Simulation summary

When GdTl3 in Pm-3m is calculated with r²SCAN, the calculated band gap is 0.00 eV.

We ran r²SCAN on the (201) Nd1 Ni2 Sn2 surface in P4/nmm (spin-paired calculation) and found that its work function is 3.85 eV.